Computed values

DFT (PBEsol) gives FeGa5 in I4/mcm an electronic density of states near the Fermi level (within about 0.4 eV) of 0.590 states/eV per atom, a DOS spin polarization near EF of -25.25 % and a highest spin magnetic moment among all atomic sites of 0.691 μB. DFT (r2SCAN) gives the Cd_Sn defect in Sn₂Mo in I4/mcm (1 of 16 replaced) an electronic density of states near the Fermi level (within about 0.4 eV) of 0.475 states/eV per atom. DFT (PBEsol) predicts that Mn₅Cr in Amm2 has an electronic density of states near the Fermi level (within about 0.4 eV) of 1.554 states/eV per atom. HSE12s gives W substituting for Zr in Zr2Al3 in Fdd2 (1 in 12) an electronic density of states near the Fermi level (within about 0.4 eV) of 0.346 states/eV per atom. HSE12 predicts that the neutral Auᵢ defect in AuSrBa₂ in P4/mmm (calculated in a cell of 32 atoms) has an electronic density of states near the Fermi level (within about 0.4 eV) of 0.757 states/eV per atom. WC predicts that Pd3PtCd2 in P4/mmm has an electronic density of states near the Fermi level (within about 0.4 eV) of 0.759 states/eV per atom. DFT (r2SCAN) predicts that Ta₂ZrC₃ in I4/mmm has an electronic density of states near the Fermi level (within about 0.4 eV) of 0.287 states/eV per atom. OFR2 predicts that Ni substituting for W in W2B in I4/mcm (1 in 16) has an electronic density of states near the Fermi level (within about 0.4 eV) of 0.479 states/eV per atom. hybrid DFT (HSE06) predicts that the neutral v_S defect (next to 1 S and 1 V) in SnVS₄ in P2₁/c (calculated in a cell of 24 atoms) has an electronic density of states near the Fermi level (within about 0.4 eV) of 0.236 states/eV per atom, a DOS spin polarization near EF of 30.19 %, a net spin magnetization integrated over the cell of 5.781 μB and a highest spin magnetic moment among all atomic sites of 1.758 μB. OFR2 gives the neutral N_Al defect in AlHf₂N MAX phase (calculated in a cell of 32 atoms) an electronic density of states near the Fermi level (within about 0.4 eV) of 0.371 states/eV per atom. OFR2 predicts that the Ag_Au defect (next to 12 Au) in Au₃Ni in P4/mmm (1 of 24 replaced) has an electronic density of states near the Fermi level (within about 0.4 eV) of 0.918 states/eV per atom. DFT (r2SCAN) gives the Mo_Pt defect (next to 5 Se and 1 Te) in ordered TiPtSe₃.₅Te₀.₅ in Pm (1 of 4 replaced) an electronic density of states near the Fermi level (within about 0.4 eV) of 0.429 states/eV per atom. DFT (r2SCAN) gives Ge substituting for Cu in Cu in Fm-3m (1 in 27) an electronic density of states near the Fermi level (within about 0.4 eV) of 0.303 states/eV per atom. HSE06+D3(BJ) predicts that the neutral V_Hf defect in TaHfS₂Te₂ in P3m1 (calculated in a cell of 24 atoms) has an electronic density of states near the Fermi level (within about 0.4 eV) of 0.432 states/eV per atom. OFR2 predicts that Ag₄Au₅Pt in P4/mmm (remark: doubtful) has an electronic density of states near the Fermi level (within about 0.4 eV) of 0.373 states/eV per atom. r2SCAN+D3(BJ)-ATM predicts that Al substituting for Mo in TaWMo2Se8 in Imm2 (1 in 4) (remark: doubtful: the cells may differ in a second way, such as a distortion that only some of them made, so their differences needn't come from the stated change) has an electronic density of states near the Fermi level (within about 0.4 eV) of 0.481 states/eV per atom. DFT (PBEsol) gives the In_Ti defect in A15 PtTi₃ (1 of 24 replaced) an electronic density of states near the Fermi level (within about 0.4 eV) of 1.144 states/eV per atom. r2SCAN+rVV10 gives Nb2Cr3Al in R-3m an electronic density of states near the Fermi level (within about 0.4 eV) of 0.585 states/eV per atom. DFT (LDA) predicts that Zr4AlGe7 in C2 has an electronic density of states near the Fermi level (within about 0.4 eV) of 0.237 states/eV per atom. DFT (PBEsol) predicts that the neutral V_Hf defect in Fe₄TaHf in F-43m (calculated in a cell of 24 atoms) has an electronic density of states near the Fermi level (within about 0.4 eV) of 1.017 states/eV per atom, a DOS spin polarization near EF of -4.17 % and a highest spin magnetic moment among all atomic sites of 1.798 μB. DFT (LDA) predicts that the Pb_Al defect in Al₂Co₂Si in P-3m1 (1 of 12 replaced) has an electronic density of states near the Fermi level (within about 0.4 eV) of 0.570 states/eV per atom. TM gives the Mg_Pt defect in Pt (1 of 27 replaced) an electronic density of states near the Fermi level (within about 0.4 eV) of 1.336 states/eV per atom. rev-vdW-DF2 gives V₅Nb₅TiTa in P2/m an electronic density of states near the Fermi level (within about 0.4 eV) of 1.523 states/eV per atom. r2SCAN+SOC predicts that the neutral V_Ba defect (4-fold site) in In₄Mg₄Ba₅ in P-1 (calculated in a cell of 26 atoms) has an electronic density of states near the Fermi level (within about 0.4 eV) of 0.747 states/eV per atom.